Task: estimate the r2SCAN result for Mo2N [Pmmn].
Answer: ωp 4.36 eV, root mean square (RMS) electron velocity on the Fermi surface 5.15 ×10⁵ m/s, resistivity–mean free path product (ρλ) 13.8 ×10⁻¹⁶ Ω m², smallest principal plasma frequency 2.97 eV, highest plasma frequency ωp in any direction 6.00 eV and resistivity scaling figure of merit ρλ for the best axis 7.67 ×10⁻¹⁶ Ω m²

Q: What does r²SCAN+rVV10 give for Pd₃Te₈ [#148]?
A: The ωp is 4.69 eV, the root mean square (RMS) electron velocity on the Fermi surface is 6.85 ×10⁵ m/s, the resistivity–mean free path product (ρλ) is 16.5 ×10⁻¹⁶ Ω m², the smallest principal plasma frequency is 3.97 eV, the highest plasma frequency ωp in any direction is 5.85 eV and the resistivity scaling figure of merit ρλ for the best axis is 11.2 ×10⁻¹⁶ Ω m².

Task: estimate the r2SCAN result for V₂FeRu [#123].
Answer: ωp 4.43 eV, root mean square (RMS) electron velocity on the Fermi surface 3.07 ×10⁵ m/s, resistivity–mean free path product (ρλ) 8.54 ×10⁻¹⁶ Ω m², smallest principal plasma frequency 4.22 eV, highest plasma frequency ωp in any direction 4.53 eV and resistivity scaling figure of merit ρλ for the best axis 8.20 ×10⁻¹⁶ Ω m²

Q: What does r²SCAN+rVV10 give for CuZn₂SnSe₄ [#121]?
A: The ωp is 2.09 eV, the root mean square (RMS) electron velocity on the Fermi surface is 3.32 ×10⁵ m/s, the resistivity–mean free path product (ρλ) is 38.9 ×10⁻¹⁶ Ω m², the smallest principal plasma frequency is 1.08 eV, the highest plasma frequency ωp in any direction is 2.44 eV and the resistivity scaling figure of merit ρλ for the best axis is 28.8 ×10⁻¹⁶ Ω m².